LC-ωPBE-D3(BJ)/SMD//B3LYP-D4 predicts that Si–Cl bond scission by HF2⁻(aq) in the Si(SiH3)3–Cl cluster representing a halogen-etched Si surface (1 M etchant, +3 explicit H2O, direct reaction, no adduct formed) (remark: this method missed its lab check; no saddle was found, so a constrained structure stands in for it) has a Gibbs energy of activation Δ‡G at 25 °C referenced to the separated reactants (Si–F bond making, Si–Cl bond breaking) of 56.9 kJ mol⁻¹.